r²SCAN+rVV10 run on cubic Ba4Bi3 (I-43d) finished: modulus of rigidity = 14 GPa, Young's modulus = 36 GPa
DFT-r2SCAN run on ilmenite-type LiAsO3 (R-3) finished: modulus of rigidity = 53 GPa, Young's modulus = 137 GPa
r²SCAN+rVV10 run on tetragonal Ga2GeS (I-42d) finished: modulus of rigidity = 39 GPa, Young's modulus = 97 GPa
DFT-r2SCAN run on monoclinic ZnInGeAs3 (Cm) finished: modulus of rigidity = 36 GPa, Young's modulus = 92 GPa
r²SCAN+rVV10 run on orthorhombic Na2AgAlP2 (Ibam) finished: modulus of rigidity = 29 GPa, Young's modulus = 73 GPa
DFT-r2SCAN run on orthorhombic CaLaPt2 (Amm2) finished: modulus of rigidity = 29 GPa, Young's modulus = 78 GPa
r²SCAN+rVV10 run on trigonal Zn3In2Se6 (P3m1) finished: modulus of rigidity = 21 GPa, Young's modulus = 55 GPa
r²SCAN+rVV10 run on tetragonal Cd5Al2Te8 (I-4m2) finished: modulus of rigidity = 15 GPa, Young's modulus = 40 GPa
DFT-r2SCAN run on tetragonal MgFeGaO4 (P4122) finished: modulus of rigidity = 94 GPa, Young's modulus = 241 GPa
DFT-r2SCAN run on Mg4CdTl3 (P4/mmm) finished: modulus of rigidity = 7 GPa, Young's modulus = 20 GPa
r²SCAN+U run on triclinic Ba7W16AsO48 (P1) finished: modulus of rigidity = 30 GPa, Young's modulus = 79 GPa
r²SCAN+U run on VMo2O6 (Pmn21) finished: modulus of rigidity = 98 GPa, Young's modulus = 259 GPa